First-principles data

r2SCAN+rVV10 predicts that MoO2Br2 adsorbed on pristine W(110) (slab cell with a surface area of 1.13 nm²) (remark: a lower, reacted state exists) has a nearest-neighbour distance from the molecule's Mo to surface W of 2.49 angstrom, a nearest-neighbour distance from the molecule's O to surface W of 1.97 angstrom, a nearest-neighbour distance from the molecule's Br to surface W of 2.70 angstrom, a relative lengthening of the molecule's most elongated Mo-Br bond upon adsorption of 18 % and a net Bader charge of the adsorbed molecule of -1.89 e.